First-principles data

At the transition-state theory on r2SCAN+rVV10 (no better than guessing on published processes) level, the initial uptake of tricarbonyl(cycloheptatriene)molybdenum after the inhibitor pyridine (100 Pa; a layer with a one-molecule gap in each cell wherever it stays) on clean Mo(110) compared with amorphous SiO2 with an OH density of 4.1 nm⁻² (precursor pressure at the surface 10 Pa) (remark: this method missed its lab check on sticking probabilities; first steps on ideal surfaces, not a film's selectivity; one patch of a glass that a learned potential made; the slab has a lower form; this approach missed its lab check on selectivity; uptake on Mo(110) is rough; uptake on SiO2 may be too low) shows a log10 of the Mo(110)/SiO2 uptake rate ratio at 150 °C of -7.5.
According to DFT (r2SCAN), a Zn atom (bonded to 4 O; 3.40 Å from the defect) (the higher in shift of 2 such) at interstitial H (charge -1; as a hydroxyl; nearest metals Zn at 2.4 Å, Zn at 2.4 Å, Ga at 2.7 Å, In at 3.0 Å and Zn at 3.4 Å) in InGaZnO4 (amorphous, low density, 5.24 g/cm³) (remark: not checked against measurements; a learned potential made the glass; metals trap two of the electrons, and in HSE06 such forms are almost never as stable as charge +1; includes a lasting rearrangement of the glass; without the cell's charged background, about 0.2 eV higher per unit of positive charge; with the core hole its sign may differ) has an initial-state Zn 1s core-level binding energy shift relative to the Zn average in the defect-free film of -0.14 eV and an initial-state chemical shift of the Zn 1s XPS binding energy from the same atom's defect-free value of -0.11 eV.
According to ωB97M-V//ωB97X-D3(BJ), the gas-phase dissociation FeCp(CO)⁻ → Fe(CO) + Cp⁻ (remark: not checked against measurements; spin-contaminated; a ground state's spin is unsure) has an energy of dissociation at 0 K of 2.88 eV.
At the DFT (LDA) level, polar orthorhombic (Pca21) Hf0.5Zr0.5O2 with Gd on 6.25% of the cation sites and compensating vacancies on 1.56% of the O sites ((111) film at 0% biaxial strain, one quasi-random Hf15Zr15Gd2O63 cell, lowest unconstrained path found for polarization reversal in 32 formula units) (remark: not checked against measurements) shows a ferroelectric switching barrier of 34.4 meV per formula unit.
According to r2SCAN with HSE06 band edges, a Cu substitutional on Sc (Cu_Sc) in cubic Sc2O3 (8a site, CN = 6 (O), d_avg = 2.12 Å) (remark: the carriers may be the host's own; a charge may not be stable; this method missed its lab check) has a maximum stable charge state, q_max of 2 e.
According to ωB97M-V//ωB97X-D3(BJ), the gas-phase ion-pair formation e⁻ + RhCl(OH) → RhCl⁺ + OH⁻ + e⁻ (remark: not checked against measurements) has a 0 K thermochemical threshold energy of 10.23 eV.
According to harmonic transition-state theory on rev-vdW-DF2, the reaction AlI4* → AlI3* + I* on Al-terminated θ-CuAl2(001) (remark: this method missed its lab check on barriers; an adsorbate has partly split) has a log10 of the rate constant of the forward reaction in s⁻¹ at 200 °C of 10.7, a log10 of the rate constant of the forward reaction in s⁻¹ at 300 °C of 10.9 and a log10 of the rate constant of the forward reaction in s⁻¹ at 400 °C of 11.1.
According to CCSD(T)//ωB97X-D3(BJ), the gas-phase dissociative ionization e⁻ + Hf(NEtMe) → Hf + NEtMe⁺ (rearranged) + 2 e⁻ (remark: not checked against measurements; an atom's spin-orbit lowering may be too small) has a 0 K thermochemical threshold energy of 9.21 eV.
At the detailed balance with unit sticking on optB88-vdW//rev-vdW-DF2 level, SiHI3 on Si-terminated h-MoSi2(10-11) (remark: the same calculation in rev-vdW-DF2 missed its lab check on binding energies) shows a log10(kd/s⁻¹) for desorption at 200 °C of 9.2, a log10(kd/s⁻¹) for desorption at 300 °C of 10.5 and a log10(kd/s⁻¹) for desorption at 400 °C of 11.4.
According to transition-state theory on rev-vdW-DF2//r2SCAN+rVV10, HfCl4 adsorbed on a full inhibitor layer of acetylacetone (enol) (bound by Hacac + NH2* → C5H7O2* + NH3; 3.4 per nm²), less one molecule per cell, on a-Si3N4 with 4.3 NH2/nm² and 4.3 NH/nm² (in-plane cell area 1.16 nm²) (remark: not checked against measurements; one patch of a glass that a learned potential made; the slab has a lower form; with estimated vibrations) has an Arrhenius parameter Ea of molecular desorption at 250 °C of 1.35 eV, a log10 of the molecular desorption rate constant in s⁻¹ at 150 °C of 2.8, a log10 of the molecular desorption rate constant in s⁻¹ at 250 °C of 5.8 and a log10 of the molecular desorption rate constant in s⁻¹ at 350 °C of 7.9.
At the PBEsol (partly with r2SCAN force constants) + T-matrix and Boltzmann transport level, a Be substitutional on Al (Be_Al) in cubic AlSb (q = -1, n_def = 1 × 10²⁰ cm⁻³, no scattering by free carriers) (remark: the same calculation in r2SCAN missed its lab check on dopants that give free carriers; the defect's scattering is probably a little low) shows a lattice thermal conductivity at 300 K with defect scattering from force-constant changes only of 36.2 W/(m·K).
According to r2SCAN with semicore states, an In atom (bonded to 6 O at 2.11 to 2.26 Å) in amorphous InZnO_x (In/Zn = 2/1) (pristine structure from quench run 2) (remark: such values missed their lab check, which had only other elements; a learned potential made the glass) has a C_Q (e²qQ/h) of ¹¹⁵In of 177 MHz.
According to PBE0-D3(BJ) on r2SCAN+rVV10 geometries, one Ar atom in AlN (amorphous) (diffusion bottleneck of a single cell, in an Al5N5 ring, centered 1.68 Å from the closest atom of the guest-free glass, closest contact d(Ar–N) = 2.36 Å) (remark: not checked against measurements; a learned potential made the glass; bonds of the glass change; a lower path may be missing) has a gas permeation barrier, taken as the maximum insertion energy along the easiest path through the glass with respect to the free gas of 7.16 eV and a diffusion energy barrier ΔE_diff (top of the easiest pathway through the glass, with the lowest-energy site as zero) of 4.03 eV.
At the r2SCAN+rVV10//rev-vdW-DF2 level, the elementary step TaBr4* → TaBr3* + Br* on the N-terminated (10-11) surface of ε-phase TaN (remark: this method puts whole depositions too far uphill) shows a reaction energy at infinite separation of the adsorbed species of -0.80 eV.
According to transition-state theory on HSE06-D3(BJ)//r2SCAN+rVV10 with a ωB97M-V cluster correction, the etch step (*Ge)3GeH + H2O(g) + H2O(g) → (*Ge)3Ge(OH) + H2(g) + H2O(g) (H2O replacing H, with a second H2O as the proton's relay) on hydrogen-terminated germanium (111) with one Ge-H bond per top-layer atom (A_cell = 1.25 nm²) (remark: r2SCAN+rVV10 missed its lab check on barriers) has a log₁₀[k(25 °C)/s⁻¹] for reaction from the adsorbed complex of -20.3, a log₁₀[k(250 °C)/s⁻¹] for reaction from the adsorbed complex of -7.4 and a log₁₀[k(600 °C)/s⁻¹] for reaction from the adsorbed complex of -0.6.
According to DFT (r2SCAN), a C substitutional on O (C_O) in baddeleyite-type HfO2 (charge -2, at a 4-fold site of O, C1 symmetry, local vibrational mode: the only one) (remark: its lab check passed, but had no case like this; may lie within the host's longitudinal optical band) has a harmonic vibrational frequency shift on substituting ¹³C for the defect's ¹²C of -25.5 cm⁻¹.
According to B2GP-PLYP-D3(BJ)//ωB97X-D3(BJ), the gas-phase dissociation ZrEtCl → ZrCl + C2H5 (remark: not checked against measurements; a ground state's spin is unsure) has a D_0 of 3.01 eV.
According to r2SCAN+rVV10, the etch step (*O)2SiF2 + CF4(g) → (*O)SiF3 + *OCF3 (CF4 breaking the Si-O back bond) on (0001)-oriented α-quartz (SiO2) with 9.7 × 10¹⁴ geminal surface hydroxyls per cm² (A_cell = 1.44 nm²) has a calculated energy gap Eg of the thin slab with its surface states prior to the reaction of 6.22 eV, a calculated band gap of the thin slab at the transition state, including surface states of 2.06 eV and a calculated electronic band gap of the product-adsorbed thin slab, with surface states included of 6.20 eV.
According to rev-vdW-DF2, Al(C2H5)3F* → Al(C2H5)2F* + C2H5* on Al-terminated Al3Ta(110) has a TS Al···C distance (bond cleavage) of 3.79 angstrom, a magnitude of the imaginary frequency at the transition state in the rigid-slab approximation of 38 cm⁻¹, a net Bader charge on the adsorbate in the activated complex of -0.90 e and a ZPVE correction to the forward barrier height of 0.01 eV.
At the RPBE + harmonic transition-state theory on rescaled r2SCAN geometries and vibrations level, C migration by the interstitial mechanism in CoAl (Pm-3m) (remark: not checked against measurements; run without spin, though r2SCAN would give the crystal moments) shows a log₁₀ D (D in m²/s) at 100 °C of -14.6, a log₁₀ D (D in m²/s) at 400 °C of -11.0, a log₁₀ D (D in m²/s) at 800 °C of -9.3, an apparent activation energy of the diffusion coefficient at 400 °C of 0.61 eV and a common logarithm of the diffusion frequency factor D₀ in m²/s at 400 °C of -6.4.
At the HSE06 + Boltzmann transport with a constant mean free path level, Cu8BaAs4 (#87) (DFT-r2SCAN optimised crystal structure) (remark: the same calculation in r2SCAN missed its lab check; so anisotropic that a polycrystal's value can lie far from the mean) shows an apparent carrier concentration from the magnitude of the mean Hall coefficient at 295 K of 1.44 ×10²² cm⁻³ and a Hall mobility at 295 K divided by the mean free path in nm of 1.84 cm²/Vs.
According to r2SCAN with HSE06 band edges, a Ru substitutional on Ta (Ru_Ta) in orthorhombic Ta3N5 (8f Wyckoff site, 6 N neighbours, mean distance 2.09 Å) (remark: a further charge may be stable) has a maximum stable charge state, q_max of 3 e.
According to r2SCAN+rVV10, one Li atom on free-standing pristine monolayer InSe (at the transition state for passing through) has an absolute out-of-plane displacement from the sheet mid-plane of 0.40 angstrom, a q_Bader(Li) of 0.88 e, a distance of closest approach between Li and In atoms of 2.69 angstrom and an energy penalty for distorting the sheet of 0.44 eV.
According to PW6B95-D3(BJ)//ωB97X-D3(BJ), the gas-phase reaction MoOF4 + Si(NH2)(OSiH3)3 → MoO(NH2)F3 + SiF(OSiH3)3 (second reactant: a molecular model of an amino group on oxide; surface modeled: silicon oxynitride) (remark: not checked against measurements) has a heat of reaction ΔH at 298 K of -39.4 kJ mol⁻¹.